We ran r2SCAN+D3(BJ) on SnSc₃O₂ (space group P6₃/mmc, #194) and found that its electronic density of states near the Fermi level (within about 0.4 eV) is 0.452 states/eV per atom.